First-principles data

According to transition-state theory on HSE06-D3(BJ)//r2SCAN+rVV10, the reaction [C4H10O3P]* + Ru(PhEt)(Et-chd) → [C4H10O3P]Ru(PhEt)* + Et-chd (Ru(PhEt)(Et-chd) = (1-ethyl-1,4-cyclohexadiene)(ethylbenzene)ruthenium) at a full inhibitor layer of butylphosphonic acid (bound by BuPO3H2 + OH* → PC4H10O3* + H2O; 0.7 per nm²) on methylated a-SiO2 (SiOCH model) with 2.8 Si-CH3 and 1.4 OH per nm² (1.45 nm² supercell, gas pressure 10 Pa) (remark: not checked against measurements; from a constrained structure, not a true saddle; one patch of a glass that a learned potential made; the constraint may raise the top; the products lie above the transition state; the slab may have a lower form; with estimated vibrations) has a decadic logarithm of the rate coefficient in s⁻¹ for reaction out of the adsorbed state at 250 °C of -15.1.